[vdW-DF-cx] ZrSSe (P-6m2) (remark: doubtful): density of states within about 0.2 eV of the Fermi energy = 0.238 states/eV per atom
[PBEsol] PbAl2SnO6 (R32): density of states within about 0.2 eV of the Fermi energy = 0.083 states/eV per atom